Calculated properties

crystal & space group & method & opposite-spin valence band edge below the VBM [eV] & absolute difference between majority- and minority-spin CBM energies [eV] \\
\hline
CaTiV(PO4)3 & Cc & r²SCAN+U & 1.69 & 0.04 \\
RaLaZnAmO5 & Fmmm & DFT (r2SCAN) & 1.41 & 2.05 \\
PaMnKO$_5$ & C2/c & r²SCAN+U & 1.41 & 1.54 \\
LiCaMoF6 & P42nm & r²SCAN+U & 2.88 & 0.14 \\